Computed values

* Ir2CuZn5 [I4/mmm], Pd substituting for Ir, 1 in 8: PET-OMat-S (machine-learned potential) substitutional energy -0.65 eV
* Ti4GaN2 [Cmcm], Al substituting for Ga, 1 in 6: HSE06 substitutional energy 0.55 eV